| compound | space group | system | theory | remark | ΔE_sub [eV] |
|---|---|---|---|---|---|
| chalcopyrite CuGaTe2 | - | antimony replacing copper (Sb_Cu), on 1 of 8 sublattice sites | LDA | doubtful: it includes the strain energy of another functional's geometry | 2.92 |
| SrCo2GeP | No. 107 | lead replacing germanium (Pb_Ge), on 1 of 5 sublattice sites | BEEF-vdW | doubtful: it includes the strain energy of another functional's geometry | 1.44 |